First-principles data

rev-vdW-DF2 gives the band of the O-H stretch of OH bonded to Hf and Si (one mode per cell) at the reacting site after the step O-H* + HfCp(NMe2)3 → O-Hf(NMe2)3* + CpH on hydroxylated (101) face of α-cristobalite SiO<sub>2</sub> with 4.9 OH nm⁻² present as single silanols (1.6 nm² surface cell) (remark: such values missed their lab check in r2SCAN+rVV10; the product may have lower forms) a harmonic wavenumber of 3583 cm-1. rev-vdW-DF2 predicts that the band of the rock of CH3 bonded to C (mixed with the twist of CH2 bonded to C and Zn; the 3rd highest in wavenumber of 4 such; 3 modes per cell) at the reacting site after the step ZnEt2 → ZnEt* + Et* on Rh(111) (clean) (1.0 nm² surface cell) (remark: such values missed their lab check in r2SCAN+rVV10; the product may have lower forms) has a harmonic wavenumber (intensity-weighted mean) of 898 cm-1. rev-vdW-DF2 gives the band of the O-H stretch of weakly hydrogen-bonded OH bonded to two Zn (one mode per cell) at the reacting site after the step O-H* + MoO2Cl2 → O-MoO2Cl* + HCl on amorphous InGaZnO<sub>4</sub> surface carrying 6.9 × 10¹⁴ OH/cm² (1.2 nm² surface cell) (remark: such values missed their lab check in r2SCAN+rVV10; one small patch, and a learned potential made the glass; the product may have lower forms) a harmonic wavenumber of 3567 cm-1. DFT-PBEsol predicts that the band of the antisymmetric stretch of H bonded to Mo and Si (mixed with the symmetric stretch of H bonded to Mo and Si; 2 modes per cell) at the reacting site after the step SiH3(NiPr2) → SiH3* + NiPr2* on bare Mo(110) (1.1 nm² cell) (remark: such values missed their lab check in r2SCAN+rVV10; the product may have lower forms) has a harmonic wavenumber (intensity-weighted mean) of 918 cm-1. rev-vdW-DF2 predicts that the band of the C-C stretch of CH bonded to two C, Pt and Ru (mixed with the bend of CH bonded to two C, Pt and Ru; the lower in wavenumber of 2 such; 2 modes per cell) at the reacting site after the step Pt(MeCp)Me3 → C9H15Pt* + H* (Pt(MeCp)Me3 dissociates at a C-H bond of the ring's methyl) on bare Ru(0001) (1.0 nm² cell) (remark: such values missed their lab check in r2SCAN+rVV10; the product may have lower forms) has a harmonic wavenumber (intensity-weighted mean) of 931 cm-1. DFT-r2SCAN gives a defect pair of an O interstitial and P on the Ge site in zinc blende SiGe [F-43m] (an ordered alloy, charge +1, Cs symmetry, local vibrational mode: the 7th highest of 7, in a phonon gap) (remark: its lab check passed, but had no case like this) a harmonic wavenumber of 254 cm-1 and a harmonic wavenumber (¹⁸O in place of ¹⁶O at the defect's O) of 254 cm-1. rev-vdW-DF2 gives the band of the less bonded N-H stretch of hydrogen-bonded NH2 bonded to Hf and Si (one mode per cell) at the reacting site after the step N-H* + HfCl4 → N-HfCl3* + HCl on β-Si<sub>3</sub>N<sub>4</sub>(0001) with surface densities of 6.0 nm⁻² for NH<sub>2</sub> and 6.0 nm⁻² for NH (1.5 nm² surface cell) (remark: such values missed their lab check in r2SCAN+rVV10; the product may have lower forms) a harmonic wavenumber of 3364 cm-1. r²SCAN+rVV10 predicts that the band of the antisymmetric Si-C stretch of CH3 bonded to Si (mixed with the rock of CH3 bonded to Si; 2 modes per cell) at the reacting site after the step O-H* + SiMe3(NMe2) → O-SiMe3* + HNMe2 on (001) facet of monoclinic HfO<sub>2</sub> hydroxylated to 7.6 bridging OH sites per nm² (1.1 nm² surface cell) (remark: such values missed their lab check in r2SCAN+rVV10; the product may have lower forms) has a harmonic wavenumber (intensity-weighted mean) of 680 cm-1 and a harmonic wavenumber with D in place of H of 560 cm-1. DFT-r2SCAN gives a defect pair of a N self-interstitial and Fe on the Ga site in alpha-gallium nitride (charge 0, Cs symmetry, local vibrational mode: the 4th highest of 4, mostly of atoms other than the defect's N, in a phonon gap) (remark: its lab check passed, but had no case like this) a harmonic wavenumber of 387 cm-1, a harmonic wavenumber (¹⁵N in place of ¹⁴N at the defect's N) of 385 cm-1 and a harmonic wavenumber (¹⁵N in place of ¹⁴N at an N 1.32 Å from the defect's N) of 378 cm-1. r²SCAN+rVV10 predicts that the band of the Al-O stretch of OH bonded to two Al (the higher in wavenumber of 2 such; one mode per cell) at the reacting site after the step O-SiMe3* + TiCl4 → O-TiCl3* + SiMe3Cl (earlier: SiMe3(NMe2) binds at O-H and loses NMe2 as HNMe2) on hydroxylated α-Al2O3(0001), with 15.3 bridging OH per nm² (1.4 nm² cell) (remark: such values missed their lab check in r2SCAN+rVV10; the product may have lower forms; less sure, as it couples to atoms that were held) has a harmonic wavenumber of 693 cm-1. r²SCAN+rVV10 gives the band of the Si-Si stretch of SiH2 bonded to two Si (mixed with the Si-Si stretch of SiH3 bonded to Si; one mode per cell) at the reacting site before the step Si2H5* → SiH* + SiH4(g) (at two bonded surface atoms (Si-Si2H5 and Si-H)) on otherwise H-covered Si(110) (1.3 nm² cell) (remark: less sure, as it couples to atoms that were held) a harmonic wavenumber of 460 cm-1. HSE06 at r²SCAN's lattice predicts that a defect pair of Si on the Zr site and La on the Zr site in baddeleyite (zirconia) (charge -1, C1 symmetry, local vibrational mode: the 3rd highest of 3) (remark: its lab check passed, but had no case like this; may lie within the host's longitudinal optical band) has a harmonic wavenumber of 833 cm-1. r²SCAN+rVV10 predicts that the band of the symmetric C-H stretch of CH3 bonded to Si (3 modes per cell) at the reacting site after the step SiMe3(NMe2) → SiMe3* + NMe2* on adsorbate-free Ge(100) with tilted dimers in a p(2×2) arrangement (1.3 nm² surface cell) (remark: the product may have lower forms) has a harmonic wavenumber (intensity-weighted mean) of 2999 cm-1, an anharmonic wavenumber (Morse estimate) of 2871 cm-1 and a harmonic wavenumber with D in place of H of 2154 cm-1. DFT-r2SCAN predicts that a defect pair of a vacancy on the P sublattice and C on the P site in zinc blende indium phosphide [F-43m] (charge 0, C1 symmetry, local vibrational mode: the 2nd highest of 3) has a harmonic wavenumber of 529 cm-1, a harmonic wavenumber (64-site cell, one k-point) of 536 cm-1 and a harmonic wavenumber (¹³C in place of ¹²C at the defect's C) of 509 cm-1. RPBE at r²SCAN's lattice predicts that a defect pair of a H interstitial and Ti on the Al site in wurtzite aluminum nitride (charge -1, Cs symmetry, local vibrational mode: the highest of 3, mainly a stretch of Ti-H) has a harmonic wavenumber of 1809 cm-1. HSE06 at r²SCAN's lattice gives P on Te's site next to a vacancy of Cd in zinc-blende CdTe [F-43m] (charge -2, C3v symmetry, local vibrational mode: the highest of 2, 2-fold degenerate) a harmonic wavenumber (64-site cell, one k-point) of 302 cm-1.